Computed values

crystal & symmetry & theory & calculated energy band gap [eV] \\
\hline
orthorhombic ScWAs$_3$ & Pnma, no. 62 & r²SCAN+rVV10 & 0.0 \\